L10 CoPt [P4/mmm], (101) surface, 10.9 Å film by PBE -> density of states N(E) averaged over approximately E_F ± 0.2 eV 1.192 states/eV per atom, spin polarization near E_F -67.06 %, maximum local spin moment 1.961 Bohr magnetons
Nb, (001) slab, t_film = 8.2 Å by r2SCAN+SOC (remark: doubtful) -> density of states N(E) averaged over approximately E_F ± 0.2 eV 0.825 states/eV per atom
palladium bismuth antimonide (PdBiSb) [P1̄], (001) slab, t_film = 19.0 Å by AM05 -> density of states N(E) averaged over approximately E_F ± 0.2 eV 0.518 states/eV per atom
niobium tungsten telluride (NbWTe₄) [Cm] by PBE -> density of states N(E) averaged over approximately E_F ± 0.2 eV 0.512 states/eV per atom
B2 NiAl, (110) slab, t_film = 12.3 Å by LDA -> density of states N(E) averaged over approximately E_F ± 0.2 eV 0.488 states/eV per atom
β-SrSi₂, (110) slab, t_film = 14.0 Å by PBEsol -> density of states N(E) averaged over approximately E_F ± 0.2 eV 0.337 states/eV per atom
V₂CN [P4/mmm], (110) slab, t_film = 4.1 Å by r2SCAN -> density of states N(E) averaged over approximately E_F ± 0.2 eV 0.979 states/eV per atom
rutile IrO₂, (001) slab, t_film = 4.7 Å by PBE -> density of states N(E) averaged over approximately E_F ± 0.2 eV 1.054 states/eV per atom